Calculated properties

Q: What does hybrid DFT (HSE06) give for Al4GaP2As3 [Cm] (remark: doubtful: it includes the strain energy of another functional's geometry)?
A: The ΔH_mix relative to Al₅P₂As₃ (Imm2) and Ga₅P₂As₃ (Imm2) is -0.044 meV atom⁻¹.